crystal, system, theory, remark, segregation energy from the film's middle (negative if favorable) [eV per Ti]
"freestanding ZrO2 membrane with (100) faces and 6 cation layers, derived from the polar oIII polymorph (Pca2_1)", "polar axis c, 1×2 cell, bare, doped with 1 Ti for Zr per 51 Å² cell, dopants in the second cation layer", PBEsol on r2SCAN+rVV10 geometries, the same calculation in r2SCAN+rVV10 missed its lab check; the doped film is only metastable; includes the doped film's leaving its phase with the dopants in the middle, 0.467
"freestanding HfO2 membrane with (001) faces and 6 cation layers, derived from the monoclinic P21/c polymorph", "2×1 cell, bare, doped with 1 Ti for Hf per 53 Å² cell, dopants in the second cation layer", r2SCAN on r2SCAN+rVV10 geometries, the same calculation in r2SCAN+rVV10 missed its lab check, -0.153